DFT results

crystal  method  formation enthalpy [eV/atom]
hexagonal SrNiO₃  r2SCAN+U  -1.9